Calculations on FeAs2O in Pmc2_1 with r2SCAN+rVV10 (remark: without LO-TO splitting) yield a top zone-centre optical mode of 523 cm^-1. With r2SCAN, we obtain for Al3GdPb2O8 in Pn-3m (remark: without LO-TO splitting) a top zone-centre optical mode of 991 cm^-1. Calculations on CeK2Cl6 in C2/m with r2SCAN+rVV10 (remark: has imaginary modes; without LO-TO splitting) yield a top zone-centre optical mode of 295 cm^-1. With r2SCAN+rVV10, we obtain for InHgAsSe in R3m (remark: without LO-TO splitting) a top zone-centre optical mode of 221 cm^-1.